Formula	Case	Method	Remark	Rh 3d5/2 core-level binding energy relative to EF (calibrated against one experimental peak) [eV]	Binding energy offset of the rhodium 3d5/2 photoemission peak from the substrate's own peak [eV]	Rh 3d5/2 core-level shift excluding final-state screening, relative to the same line of the substrate [eV]	Final-state (screening) contribution to the Rh 3d5/2 binding energy shift from the substrate line [eV]
pristine rhodium (111) substrate	surface Rh atom (bonded to H and 9 Rh; level with the adsorbate-free surface's top heavy atom; one of 3 alike) beside the adsorbed product of the step Et* → CH2=CH2* + H* (earlier: Et is adsorbed alone), at a coverage of 1.01/nm²	r2SCAN ΔSCF on r2SCAN+rVV10 geometries	the product may have lower forms	306.78	-0.44	-0.49	0.05